Simulation summary

Calculations on an In atom (bonded to 5 O; to 6 O without the defect; 2.25 Å from the defect) at an O vacancy (charge +2; the missing O was bonded to 3 In and 1 Ga; nearest metals Ga at 2.1 Å, In at 2.3 Å, In at 2.4 Å, In at 2.5 Å and Zn at 3.1 Å) in amorphous InGaZnO4 with LAK on r²SCAN geometries (remark: such values missed their lab check, which had only other elements; a learned potential made the glass; includes a lasting rearrangement of the glass) yield a ¹¹⁵In nuclear quadrupole coupling constant (C_Q) of -176 MHz.